ordered Sc₀.₁₂₅Al₀.₈₇₅N (No. 8), substitutional Sr on the Sc site, ordered phase of the alloy; HSE06 hybrid DFT (remark: this charge state isn't settled); nearest-neighbour distance dNN of Sr (neighbour: N), charge -1: 2.27 Å; displacement of Sr from the lattice site in charge state -1: 0.08 Å